PBEsol on HSE06 geometries gives P incorporated on the Ga sublattice (P_Ga) in zincblende gallium arsenide (charge +1, spin 1/2, about C3v symmetry, nucleus: As with 1 P at 2.46 Å and 3 Ga at 2.48 to 2.49 Å, with the most spin, mean of 3 alike) a quadrupole coupling constant e²qQ/h of ⁷⁵As of 126 MHz and a spin density integrated over the atom's Voronoi cell of 0.133 electrons.